DFT results

crystal, method, energy relative to the starting structure [eV]
"Si: silicon with 3 N added, in charge state +1, structure baadb1", r²SCAN, -0.85
"HfO2: monoclinic HfO2 with 1 Ti added, and 1 Hf and 1 O removed, structure 1e9887", PBEsol, -0.32